Experiment gives unstrained AlF3 (R-3c) a refractive index of 1.376. When α-AlF3 (R-3c) (+2.25% shear strain between [1-100] and [11-20]) is calculated with PBEsol, the lowest zone-centre optic mode frequency (negative when imaginary) is 94.67 cm⁻¹, the mean high-frequency relative permittivity is 1.980 and the polarization-averaged long-wavelength refractive index is 1.407.